DFT results

| Crystal | System | Theory | Remark | Result |
|---|---|---|---|---|
| an isolated pair of neutral In and Xe atoms | lowest electronic state found, relative to the separate atoms | scalar-relativistic CCSD(T) | not checked against measurements; less sure, as one determinant describes the pair poorly | interatomic potential at 0.6 Å 2049.4 eV; interatomic potential at 0.8 Å 765.9 eV |
| gas-phase dissociative ionization e⁻ + Ir(C5Me5)(C2H4)2 → Ir(C2H4)2⁺ + C5Me5 + 2 e⁻ | - | PBE0-D3(BJ)//ωB97X-D3(BJ) | not checked against measurements; a ground state's spin is unsure | thermochemical onset at 0 K 11.26 eV |